Computed values

[r²SCAN] ordered ScZr₀.₂₅Ti₀.₇₅Co₂ in Pm3̄m, no. 221 (remark: doubtful): energy of mixing ΔE_mix (reference states: ScTiCo₂ and ScZrCo₂, both in space group Fm3̄m) = 7.930 meV atom⁻¹, polycrystalline Poisson's ratio ν (Hill average) = 0.240, polycrystalline longitudinal sound velocity = 6.080 km s⁻¹, isotropic aggregate VS = 3.554 km s⁻¹, Debye temperature (elastic) = 478.2 K